First-principles data

KPt3AlO8 (space group Cm) by DFT-r2SCAN => modulus of the aluminum nuclear quadrupole coupling e²Qq/h 3.93 MHz, position of the highest-frequency peak in the aluminum NQR spectrum 1.10 MHz